First-principles data

At the r2SCAN+rVV10//rev-vdW-DF2 level, the (110) surface of Rh$_2$Si (#62) (outer planes as cut: Si/Rh/Rh/Rh at depths of 0.0/0.2/0.6/0.8 Å, axes: 5.5 × 3.9 × 7.4 Å) (remark: not checked against measurements) shows a workfunction of 4.81 eV.
According to RPBE, Mo(110), with half a layer of O in threefold hollows (2×1) has a workfunction of 5.03 eV.